Within r2SCAN, the (112) facet of HfNi12Ga3 intermetallic (P4/mmm) is found to have a work function φ of 4.5 eV.
the manganese chromium selenide Mn3CrSe6 (R-3) was studied in r2SCAN, where its highest magnetic moment on any atom equals 4.07 μ_B, its magnetisation μ0M equals 0.83 T, its absolute DOS spin polarization at EF equals 100 % and its energy change from FM to the most stable non-FM ordering equals 55 meV per magnetic atom.
the zirconium tantalum carbide ZrTa3C4 (Pm-3m) was studied in r2SCAN, where its density ρ equals 12.29 g/cc, its energy relative to the most stable decomposition products equals 25 meV atom⁻¹, its cohesive energy per atom equals 8.27 eV per atom and its density of states at the Fermi level equals 0.28 per eV per atom.
Hg2Nb2O7 pyrochlore was studied in r2SCAN, where its formation energy equals -2.0 eV per atom.
Within r2SCAN, the (101) facet of LaNiAg intermetallic (Pnma) (NM calculation) is found to have a work function φ of 2.7 eV.
The (111) facet of cobalt indium silicide Co16InSi15 (Fm-3m) was studied in r2SCAN, where its surface energy γ equals 1.3 J/m².
the calcium cadmium nitride Ca2CdN2 (I4/mmm) was studied in r2SCAN, where its shear modulus G equals 47 GPa and its Young's modulus E equals 119 GPa.
the rutile SnO2 (110) surface was studied in band alignment in G0W0 (on r2SCAN's bands), where its G0W0 ionization potential equals 9.51 eV and its electron affinity χ at the G_0W_0 level equals 6.56 eV. Experiment gives SnO2 (P42/mnm) an ionisation energy of 8.6 eV and an electron affinity of 4.9 eV.